| formula | symmetry | case | method | remark | result |
|---|---|---|---|---|---|
| interstitial H near the interface of amorphous HfO2 on monolayer WSe2 | - | 5.3 Å into the amorphous HfO2 from interface 1, bonded to 1 O at charge +1, bonded to 3 Hf at charge -1 | TASK | one site in one model; one charge is only metastable; its depth differs with its charge; the same calculation in HSE06 missed its lab check | transition level above valence band of monolayer WSe2 (+1/0) 3.18 eV |
| Pd-for-Zr substitution in amorphous Cu₅₀Zr₅₀ | - | averaged over the different sites | RPBE on r2SCAN geometries | not checked against measurements; a learned potential made the glass; only 1 site gave a value | substitution energy (against bulk Pd and bulk Zr) -0.53 eV |
| a-SiO₂ surface at a coverage of 4.1 OH/nm² | - | band of the symmetric C-H stretch of CH3 bonded to N (one mode per cell) at the reacting site after the step (O)2Hf(NEtMe)2* + H2O → (O)2Hf(NEtMe)(OH)* + HNEtMe (earlier: Hf(NEtMe)4 binds at O-H and loses NEtMe as HNEtMe, then the grafted group loses NEtMe as HNEtMe to another O-H), supercell cross-section 1.5 nm² | DFT-PBEsol | not checked against measurements; one small patch, and a learned potential made the glass; the product may have lower forms; rough, from few k-points | infrared intensity (per cell, summed over both in-plane directions) 61 km/mol |
| indium gallium zinc oxide (InGaZnO₄) | P2/m, monoclinic | tin-zinc pair (Sn_Ga–Zn_Ga), Ga and Zn ordered in rows, charge +1, spin 1/2, about C1 symmetry, nucleus: O with 2 Ga at 1.90 to 2.15 Å and 2 Zn at 1.97 to 2.02 Å, 2.65 Å from the atom with the most spin | hybrid DFT (HSE06) | - | net p spin on the atom (in its PAW sphere) 0.048 electrons |
| SiC | P63mc | Sn on Si's site at the Si core of the Frank partial of vacancy type, 4H polytype, Burgers vector 1/4[0001], line along ⟨11-20⟩, fault plane (0001), lowest core structure found, one defect per 12.3 Å of line | dielectric-dependent r2SCAN hybrid on r2SCAN geometries | the same calculation in r2SCAN missed its lab check in Si | binding energy to the dislocation (positive if they attract, charge 0) 1.39 eV |
| solid Pt(C8H8NO)2 (C8H8NO has SMILES CC([O-])=Cc1ccccn1) | - | hypothetical molecular crystal isostructural with its palladium counterpart, space group P21/c, 2 formula units per primitive cell | r2SCAN+rVV10//rev-vdW-DF2 | the same calculation in rev-vdW-DF2 missed its lab check on differences between like compounds; melting and decomposition are ignored | log10 of the vapor pressure in Pa (25 °C) -9.6; log10 of the vapor pressure in Pa (175 °C) -0.5; log10 of the vapor pressure in Pa (225 °C) 1.3; log10 of the vapor pressure in Pa (275 °C) 2.8; sublimation temperature at a vapor pressure of 1 Torr 524 K |
| gallium aluminum phosphide (GaAl₃P₄) | P4̄3m, cubic | sodium atom occupying a gallium lattice site (Na_Ga), chemically ordered alloy | hybrid DFT (HSE06) | - | distance from the Na atom to its nearest neighbour, P (charge -2) 2.59 Å; displacement of the Na atom from the lattice site (charge -2) 0.02 Å |
| atomic I adsorbed on Ru(0001) precovered with 4.9 C2H5 per nm² | - | 1.02 nm² cell | rev-vdW-DF2 | the layer has a lower arrangement that the search missed; the search may have missed a lower arrangement of the layer | shortest bond from adsorbate I to surface Ru 2.73 Å |